{"formula": "CuH adsorbed on Al-terminated θ-CuAl2(001)", "xc": "rev-vdW-DF2", "Bader net charge Q_ads [e]": -1.29, "adsorption-induced work function change at a coverage of one adsorbate per 1.46 nm² [eV]": 0.20, "highest adsorbate normal-mode frequency (harmonic approximation) [1/cm]": 1326}
{"formula": "dissociative electron attachment to gas-phase YCl₂(NCO) producing YCl₂⁻ and NCO", "xc": "PBE0-D3(BJ)//ωB97X-D3(BJ)", "remark": "not checked against measurements", "thermodynamic threshold (T = 0 K) [eV]": 3.88}